Computed values

Task: estimate the DFT-LDA result for ZrPtSn (No. 216).
Answer: E_form -1.08 eV per atom